First-principles data

Q: What does DFT-r2SCAN give for SrAgSeF (P4/nmm)?
A: The rms displacement along one axis at 0 K (Ag) is 0.051 Å, the rms displacement along one axis at 0 K (Sr) is 0.043 Å, the rms displacement along one axis at 0 K (Se) is 0.044 Å and the rms displacement along one axis at 0 K (F) is 0.063 Å.

Task: estimate the DFT-r2SCAN result for ordered In₀.₂₅Al₀.₇₅N (Cm) (at a temperature of 600 K).
Answer: median free path (heat carriers) 97 nm, median speed (heat carriers) 4.0 km/s and median lifetime (heat carriers) 27 ps

Task: estimate the DFT-r2SCAN result for YHf₂F₁₁ (Ibam) (at a temperature of 300 K).
Answer: frequency below which heat is carried (50%) 56 cm-1 and frequency below which heat is carried (90%) 240 cm-1

Task: estimate the r2SCAN+rVV10 result for Cu₂MgSiTe₄ (I-42m).
Answer: isochoric specific heat at 298 K 0.272 J/(g K)

Q: What does PBEsol+U give for Sr₂Cu₃O₄Br₂ (I4/mmm)?
A: The static dielectric constant is 10.1.

Q: What does r2SCAN+U give for MgNiSiO₄ olivine (at a temperature of 300 K)?
A: The frequency below which heat is carried in 100 nm grains (50%) is 119 cm-1 and the frequency below which heat is carried in 100 nm grains (90%) is 258 cm-1.

Q: What does DFT-r2SCAN give for γ-eucryptite (LiAlSiO₄) (Pc) (at a temperature of 300 K)?
A: The lattice thermal conductivity is 7.8 W/(m K), the isotopically pure lattice thermal conductivity is 7.9 W/(m K), the lattice thermal conductivity in 100 nm grains is 5.0 W/(m K), the lattice thermal diffusivity is 3.4 mm²/s, the isochoric heat capacity is 2.28 MJ/(m³ K) and the heat capacity weighted anharmonic linewidth percent of frequency is 1.5.

Task: estimate the DFT-r2SCAN result for RbCuO₂ (Cmcm) (at a temperature of 600 K).
Answer: median free path (heat carriers) 3.2 nm, median speed (heat carriers) 3.5 km/s and median lifetime (heat carriers) 0.71 ps

Task: estimate the DFT-r2SCAN result for AlB2-type MgB₂ (P6/mmm).
Answer: superconducting temperature at other mu star (0.10) 21 K and superconducting temperature at other mu star (0.16) 10 K

Task: estimate the HSE06 + spin-orbit coupling result for p-type conduction in ordered MgTe₀.₇₅Se₀.₂₅ (P-4m2).
Answer: highest power factor over relaxation time (with a coefficient of at least 100 microvolt per K, 300 K) 6.6 ×10¹⁰ W/(m K² s)

Task: estimate the DFT-r2SCAN result for Al₁₇O₂₁N₃ (P1) (remark: signs depend on the cell's orientation).
Answer: piezoelectric stress coefficient (e31) 0.02 C/m², piezoelectric stress coefficient (e32) 0.04 C/m², piezoelectric stress coefficient (e33) 0.02 C/m², piezoelectric stress coefficient (e34) 0.02 C/m², piezoelectric stress coefficient (e35) -0.13 C/m² and piezoelectric stress coefficient (e36) 0.01 C/m²

Q: What does r2SCAN + spin-orbit coupling give for mobile electrons in Rb₃PtH₅ (P4/mbm)?
A: The Seebeck coefficient at 300 K (doping 1e+18 per cm³) is -628 μV/K, the Seebeck coefficient at 300 K (doping 1e+19 per cm³) is -430 μV/K, the Seebeck coefficient at 300 K (doping 1e+20 per cm³) is -237 μV/K and the Seebeck coefficient at 300 K (doping 1e+21 per cm³) is -72 μV/K.

Q: What does DFT-r2SCAN give for Y3PdAl3Si2 (P-62m)?
A: The phonon energy below which half of the resistivity at 77 K lies is 16 meV.

Task: estimate the HSE06 + spin-orbit coupling result for electrons in BaNbVO6 (P3) (remark: The electrons are so heavy that they may hop rather than move in bands, which the calculation assumes).
Answer: Seebeck coefficient at 900 K (doping 1e+18 per cm³) -886 μV/K, Seebeck coefficient at 900 K (doping 1e+19 per cm³) -688 μV/K, Seebeck coefficient at 900 K (doping 1e+20 per cm³) -489 μV/K and Seebeck coefficient at 900 K (doping 1e+21 per cm³) -291 μV/K

Task: estimate the r2SCAN + spin-orbit coupling result for holes in rock-salt ScSb (Fm-3m) (remark: The undoped crystal's own electrons and holes change the coefficient by 10 μV/K or more up to 10²¹ per cm³ at 300 K, up to 10²¹ at 600 K and up to 10²¹ at 900 K, and the second set's often at heavier doping and lower temperature too. Those values, of which some even have their sign reversed, hang on the overlap, and on giving electrons and holes the same relaxation time. r2SCAN can close a real gap. HSE06 gives these bands no gap).
Answer: Seebeck coefficient at 300 K (doping 1e+18 per cm³) -5 μV/K, Seebeck coefficient at 300 K (doping 1e+19 per cm³) -5 μV/K, Seebeck coefficient at 300 K (doping 1e+20 per cm³) -5 μV/K and Seebeck coefficient at 300 K (doping 1e+21 per cm³) -1 μV/K

Task: estimate the r2SCAN+rVV10 result for P (P-3m1).
Answer: rms displacement along one axis at 298 K (P) 0.117 Å